Compound & Symmetry & Case & Method & Remark & Result \\
\hline
orthorhombic Ge$_8$SiC & Imm2 & - & r2SCAN+D3(BJ)-ATM & - & density of states within about 0.2 eV of the Fermi energy 0.049 states/eV per atom \\
tetragonal Ni$_2$BaP$_2$ & I4/mmm & +2.4% (001) biaxial strain & DFT-HSE06 & - & density of states within about 0.2 eV of the Fermi energy 0.459 states/eV per atom; E(ε) − E(0) 12.22 meV per atom; mean in-plane stress (negative in compression) 4.306 GPa \\
L10 CuAu & - & -2.4% [001] uniaxial strain, lateral dimensions fixed & DFT-HSE06 & - & density of states within about 0.2 eV of the Fermi energy 0.198 states/eV per atom \\
tetragonal Pb$_2$Hf & P4/nmm & - & DFT-PBEsol & - & density of states within about 0.2 eV of the Fermi energy 0.714 states/eV per atom \\
orthorhombic Ir$_2$MoZr$_3$ & Cmmm & constrained to the Ti$_3$MoIr$_2$ lattice & mBEEF & - & density of states within about 0.2 eV of the Fermi energy 0.402 states/eV per atom \\
cubic AlGd$_3$C & Pm$\bar{3}$m & -3.6% (001) biaxial strain, out-of-plane dimension fixed & DFT-PBEsol & - & density of states within about 0.2 eV of the Fermi energy 0.518 states/eV per atom; spin polarization around the Fermi energy -15.57 %; maximum local spin moment 6.929 Bohr magnetons; E(ε) − E(0) 38.10 meV per atom; mean in-plane stress (negative in compression) -7.892 GPa \\
Ru3Al5 & Pmm2 & - & DFT-HSE06 & - & density of states within about 0.2 eV of the Fermi energy 0.487 states/eV per atom \\
WRuCu2 & Cmcm & - & DFT-r2SCAN & - & density of states within about 0.2 eV of the Fermi energy 0.621 states/eV per atom \\
vulcanite CuTe & Pmmn & - & rVV10 & doubtful & density of states within about 0.2 eV of the Fermi energy 0.399 states/eV per atom \\
Hf2NbC3 & P-3m1 & +1.6% uniaxial strain along [0001] & MS-B86bl & - & density of states within about 0.2 eV of the Fermi energy 0.255 states/eV per atom; E(ε) − E(0) 4.345 meV per atom; uniaxial stress (tension positive) 7.171 GPa \\
InSnBi & F-43m & - & MS2 & - & density of states within about 0.2 eV of the Fermi energy 0.409 states/eV per atom; Fermi-surface average of v$_F$ 7.338 10⁵ m/s \\
HfAuCl6 & P-1 & - & MS0 & - & density of states within about 0.2 eV of the Fermi energy 0.573 states/eV per atom \\
hexagonal SnZnBa & P6$_3$/mmc & - & r2SCAN-L & - & density of states within about 0.2 eV of the Fermi energy 0.228 states/eV per atom \\
trigonal ZrCu$_2$P$_2$ & P$\bar{3}$m1 & - & DFT-HSE06 & - & density of states within about 0.2 eV of the Fermi energy 0.093 states/eV per atom \\
rhombohedral CoPtO$_2$ & R$\bar{3}$m & - & DFT-HSE06 & - & density of states within about 0.2 eV of the Fermi energy 0.055 states/eV per atom \\
tetragonal PdNiZr$_4$ & P4/mmm & - & r2SCAN+rVV10 & - & density of states within about 0.2 eV of the Fermi energy 0.754 states/eV per atom \\
L10 PtV & - & +2% (001) biaxial strain, out-of-plane dimension fixed & DFT (LDA) & - & density of states within about 0.2 eV of the Fermi energy 0.830 states/eV per atom; Fermi-surface average of v$_F$ 3.911 10⁵ m/s \\
B2 CuPd & Pm$\bar{3}$m & - & PBEsol+SOC & - & density of states within about 0.2 eV of the Fermi energy 0.989 states/eV per atom; Fermi-surface average of v$_F$ 2.953 10⁵ m/s \\
cubic Ni$_4$N & Pm$\bar{3}$m & -0.8% (001) biaxial strain & DFT (LDA) & - & density of states within about 0.2 eV of the Fermi energy 1.608 states/eV per atom; spin polarization around the Fermi energy -30.47 %; maximum local spin moment 0.563 Bohr magnetons; E(ε) − E(0) 2.004 meV per atom; mean in-plane stress (negative in compression) -4.126 GPa \\
cubic AlTe & Fm$\bar{3}$m & +1.5% uniaxial strain parallel to [001] & vdW-DF-C09 & - & density of states within about 0.2 eV of the Fermi energy 0.450 states/eV per atom; Fermi-surface average of v$_F$ 9.534 10⁵ m/s; E(ε) − E(0) 1.897 meV per atom; uniaxial stress (tension positive) 1.427 GPa \\
cubic GaCu$_2$Zr & Fm$\bar{3}$m & - & DFT-PBEsol & - & density of states within about 0.2 eV of the Fermi energy 0.296 states/eV per atom; Fermi-surface average of v$_F$ 7.495 10⁵ m/s; G$_{Hill}$ 41.09 GPa; Young's modulus E in the Hill approximation 112.6 GPa; directionally averaged bare plasma frequency 5.443 eV; direction-averaged resistivity scaling figure of merit (ρ$_{0λ}$) 12.19 10⁻¹⁶ Ω m² \\
tetragonal Ga$_4$Co$_3$Mn & P4/mmm & +3% [001] uniaxial strain, lateral dimensions fixed & HISS & - & density of states within about 0.2 eV of the Fermi energy 0.269 states/eV per atom; spin polarization around the Fermi energy -34.05 %; maximum local spin moment 4.337 Bohr magnetons; E(ε) − E(0) 3.621 meV per atom; uniaxial stress (tension positive) -1.450 GPa \\
rhombohedral GaCd$_3$La$_4$ & R$\bar{3}$m & - & DFT-PBEsol & - & density of states within about 0.2 eV of the Fermi energy 1.237 states/eV per atom; G$_{Hill}$ 18.48 GPa; Young's modulus E in the Hill approximation 49.51 GPa; elastic stiffness constant C$_{11}$ 87.34 GPa; elastic stiffness constant C$_{12}$ 38.98 GPa; elastic stiffness constant C$_{13}$ 28.58 GPa \\
cubic YLaCd$_4$ & F$\bar{4}$3m & - & DFT-r2SCAN & - & density of states within about 0.2 eV of the Fermi energy 0.718 states/eV per atom; directionally averaged bare plasma frequency 3.730 eV; direction-averaged resistivity scaling figure of merit (ρ$_{0λ}$) 16.20 10⁻¹⁶ Ω m² \\